Q: What does r2SCAN meta-GGA give for NSc$_2$SnTi (P4/mmm)?
A: The plasma frequency is 2.04 eV, the rms Fermi velocity is 2.51 ×10⁵ m/s, the resistivity times mean free path is 34.1 ×10⁻¹⁶ Ω m², the lowest plasma frequency is 1.94 eV, the highest plasma frequency is 2.23 eV and the resistivity times mean free path along best axis is 30.1 ×10⁻¹⁶ Ω m².

Q: What does r2SCAN meta-GGA give for BaCa$_5$Zn$_6$ (Cmmm)?
A: The plasma frequency is 4.06 eV, the rms Fermi velocity is 4.88 ×10⁵ m/s, the resistivity times mean free path is 16.5 ×10⁻¹⁶ Ω m², the lowest plasma frequency is 3.47 eV, the highest plasma frequency is 4.52 eV and the resistivity times mean free path along best axis is 14.0 ×10⁻¹⁶ Ω m².

Q: What does r2SCAN meta-GGA give for Ca$_3$O$_{14}$Sb$_3$Y$_2$ (C2/m)?
A: The plasma frequency is 0.50 eV, the rms Fermi velocity is 0.91 ×10⁵ m/s, the resistivity times mean free path is 193 ×10⁻¹⁶ Ω m², the lowest plasma frequency is 0.29 eV, the highest plasma frequency is 0.68 eV and the resistivity times mean free path along best axis is 112 ×10⁻¹⁶ Ω m².

Task: estimate the r2SCAN meta-GGA result for CaZn$_8$ (I4/mmm).
Answer: plasma frequency 6.53 eV, rms Fermi velocity 9.98 ×10⁵ m/s, resistivity times mean free path 12.2 ×10⁻¹⁶ Ω m², lowest plasma frequency 5.96 eV, highest plasma frequency 7.54 eV and resistivity times mean free path along best axis 9.89 ×10⁻¹⁶ Ω m²

Q: What does r2SCAN meta-GGA give for Au$_4$Pt$_2$Sr (I4/mmm)?
A: The plasma frequency is 4.27 eV, the rms Fermi velocity is 5.79 ×10⁵ m/s, the resistivity times mean free path is 16.9 ×10⁻¹⁶ Ω m², the lowest plasma frequency is 3.09 eV, the highest plasma frequency is 4.75 eV and the resistivity times mean free path along best axis is 14.1 ×10⁻¹⁶ Ω m².

Task: estimate the r2SCAN meta-GGA result for Al$_3$Nb$_{12}$Sb (Pmmm).
Answer: plasma frequency 2.95 eV, rms Fermi velocity 2.13 ×10⁵ m/s, resistivity times mean free path 13.3 ×10⁻¹⁶ Ω m², lowest plasma frequency 2.78 eV, highest plasma frequency 3.13 eV and resistivity times mean free path along best axis 11.7 ×10⁻¹⁶ Ω m²

Task: estimate the r2SCAN+rVV10 result for La4Sb2AsTe (P2/m).
Answer: plasma frequency 3.11 eV, rms Fermi velocity 6.58 ×10⁵ m/s, resistivity times mean free path 33.6 ×10⁻¹⁶ Ω m², lowest plasma frequency 3.04 eV, highest plasma frequency 3.15 eV and resistivity times mean free path along best axis 32.5 ×10⁻¹⁶ Ω m²

Task: estimate the r2SCAN+rVV10 result for CsCuAmS3 (Cmcm).
Answer: plasma frequency 1.56 eV, rms Fermi velocity 2.44 ×10⁵ m/s, resistivity times mean free path 54.4 ×10⁻¹⁶ Ω m², lowest plasma frequency 0.24 eV, highest plasma frequency 2.08 eV and resistivity times mean free path along best axis 32.1 ×10⁻¹⁶ Ω m²

Q: What does r2SCAN meta-GGA give for Hf$_2$PdPt (Amm2)?
A: The plasma frequency is 3.81 eV, the rms Fermi velocity is 4.73 ×10⁵ m/s, the resistivity times mean free path is 17.0 ×10⁻¹⁶ Ω m², the lowest plasma frequency is 3.47 eV, the highest plasma frequency is 4.35 eV and the resistivity times mean free path along best axis is 13.7 ×10⁻¹⁶ Ω m².

Q: What does r2SCAN meta-GGA give for Cu$_3$Pd$_7$ (C2/m)?
A: The plasma frequency is 4.88 eV, the rms Fermi velocity is 3.54 ×10⁵ m/s, the resistivity times mean free path is 9.38 ×10⁻¹⁶ Ω m², the lowest plasma frequency is 4.40 eV, the highest plasma frequency is 5.19 eV and the resistivity times mean free path along best axis is 8.06 ×10⁻¹⁶ Ω m².

Task: estimate the r2SCAN meta-GGA result for CoNiVZn (F-43m).
Answer: plasma frequency 2.57 eV, rms Fermi velocity 3.37 ×10⁵ m/s, resistivity times mean free path 25.6 ×10⁻¹⁶ Ω m² and spin polarisation of current 100 %

Task: estimate the r2SCAN meta-GGA result for FeHfPt$_2$ (P4/mmm).
Answer: plasma frequency 4.11 eV, rms Fermi velocity 5.17 ×10⁵ m/s, resistivity times mean free path 16.7 ×10⁻¹⁶ Ω m², lowest plasma frequency 3.79 eV, highest plasma frequency 4.70 eV and resistivity times mean free path along best axis 14.3 ×10⁻¹⁶ Ω m²